Simulation summary

Task: estimate the GGA-PBE result for TaNbAsN (Pc).
Answer: mean N-site bond distance (CN = 6) 2.428 Å